First-principles data

Formula, Space group, Theory, Result
trigonal BiMg2CaAs, No. 156, r2SCAN shifted to the HSE06 gap + SOC, ordinary-ray index of refraction at a wavelength of 589 nm 3.97; refractive index for 589 nm light polarised parallel to the c-axis 4.01
orthorhombic InLa2, No. 62, r²SCAN, indium 5p occupation number per atom 2.2; occupied In 5p band centre relative to EF -1.25 eV
orthorhombic InRhSc, No. 62, r²SCAN, intraband plasma frequency 3.41 eV; Fermi-surface rms average of vF 4.84 ×10⁵ m/s; electrical resistivity times electron MFP 21.3 ×10⁻¹⁶ Ω m²; minimum plasma frequency 2.34 eV; highest plasma frequency ωp in any direction 4.63 eV; ρλ product along the best axis 12.3 ×10⁻¹⁶ Ω m²
AgGaI4, I-4, r2SCAN+rVV10, hole eff. mass (ab plane) 1.4 m0; c-axis hole effective mass 1.4 m0
orthorhombic MgSr2SbAs, No. 36, r2SCAN+rVV10 shifted to the HSE06 gap, refractive index extrapolated to infinite wavelength 2.87; ε_inf 8.26; n at 589 nm 3.47; Δn (long-wavelength limit) 0.029; birefringence Δn at 589 nm 0.075; photon energy at which the direct absorption coefficient reaches 1 μm⁻¹ 1.58 eV
hexagonal Zn3PtRh2Mg3, No. 189, r²SCAN, density of electronic states at εF 0.31 per eV per atom
orthorhombic ordered Ba0.5Sr0.5Al2, No. 44, r²SCAN, product of resistivity and electron mean free path along the least favourable axis 105 ×10⁻¹⁶ Ω m²
monoclinic BiNa2IO6, No. 14, r²SCAN, energy separation between the two highest valence bands 0.00 eV
hexagonal Ga5CoY3, No. 189, r²SCAN, wavelength of the dip in reflectivity 440 nm; reflectance R(λ_dip) 50 %
tetragonal Ti2Tb2O5S2, No. 139, r²SCAN, terbium 5d occupation number per atom 1.6; band center ε_5d − E_VBM of occupied Tb states -3.66 eV; titanium 3d occupation number per atom 2.0; band center ε_3d − E_VBM of occupied Ti states -4.93 eV; oxygen 2p occupation number per atom 4.9; band center ε_2p − E_VBM of occupied O states -4.10 eV
NaRe2O2Cl6, Immm, r2SCAN+rVV10, mean atomic volume 19.7 Å³ per atom
triclinic C7H3NF2, No. 2, r2SCAN+rVV10, avg. Bader charge (C) 0.32 e; avg. Bader charge (H) 0.12 e; avg. Bader charge (N) -1.25 e; avg. Bader charge (F) -0.69 e
orthorhombic ordered CaGa0.5Al0.5, No. 63, r²SCAN, electric field gradient Vzz at Ca -1.62 ×10²¹ V/m²; asymmetry parameter of the electric field gradient at Ca 0.43; magnitude of CQ(Ca) 1.60 MHz; highest ν_NQR(Ca) 0.335 MHz; electric field gradient Vzz at Ga -5.32 ×10²¹ V/m²; asymmetry parameter of the electric field gradient at Ga 0.47
rhombohedral C6PF15, No. 148, r2SCAN+rVV10, NN C–F separation 1.33 Å; NN C–P separation 1.91 Å
rhombohedral Ir2Ni3, No. 166, r²SCAN, Im ε_inter at ħω = 0.5 eV 103; Im ε_inter at ħω = 0.75 eV 72; Im ε_inter at ħω = 1 eV 49; Im ε_inter at ħω = 1.25 eV 45; Im ε_inter at ħω = 1.5 eV 40; Im ε_inter at ħω = 2 eV 28
MgTi2O2(PO4)2, P21/c, r²SCAN, elastic constant C44 79.2 GPa; elastic constant C55 54.3 GPa; elastic constant C66 76.9 GPa; elastic constant C15 28.4 GPa; elastic constant C25 17.9 GPa; elastic constant C35 17.1 GPa